- Ag4Mg2ScY [#166]: r2SCAN (remark: metallic, and in good metals electrons carry most of the heat) bulk/shear modulus ratio 2.92, longitudinal sound velocity 4.15 km s⁻¹, shear sound velocity 2.01 km s⁻¹, mean sound velocity vm 2.26 km s⁻¹, ΘD 248 K, glass limit of κ_lat 0.62 W/m-K
- AcPbO [#129]: r²SCAN+rVV10 mean atomic volume 26 Å³/atom
- BaBiO5N [#8]: HSE06 calculated smallest direct gap 3.52 eV, calculated SOC-corrected band gap 3.36 eV, calculated direct gap Eg,dir with spin-orbit coupling included 3.51 eV
- VFrCl3 [#194]: r²SCAN+U+rVV10 shifted to the HSE06 gap refractive index n (λ → ∞) 1.78, high-frequency dielectric constant 3.16, refractive index n (λ = 589 nm) 1.80, long-wavelength birefringence 0.050, Δn(589 nm) 0.058, νd 43
- Tl2RbSeF [#11]: r²SCAN+rVV10 shifted to the HSE06 gap calculated absorption onset relative to the band gap 0.14 eV, direct absorption onset at α = 10 μm⁻¹ 2.27 eV, absorption coefficient at 589 nm from direct transitions 3.5 per μm, η_max of an ideal 0.5 μm thick solar cell (direct transitions only) 27.2 %
- Ga2Mn3VC2 [#156]: r2SCAN electric field gradient Vzz at V 0.85 ×10²¹ V/m², ηQ(V) 0.00, magnitude of CQ(V) 1.07 MHz, V NQR frequency ν_NQR (highest line) 0.229 MHz
- Pt2Ba6PI3 [#12]: r²SCAN+rVV10 calculated bandgap 0.0 eV
- Zn2AuSc2 [#8]: r2SCAN number of electrons in occupied 3d states per Sc atom 2.0, barycentre of the filled part of the Sc 3d band referenced to the Fermi energy -1.81 eV, number of electrons in occupied 5d states per Au atom 9.6, barycentre of the filled part of the Au 5d band referenced to the Fermi energy -5.40 eV, number of electrons in occupied 3d states per Zn atom 10, barycentre of the filled part of the Zn 3d band referenced to the Fermi energy -7.47 eV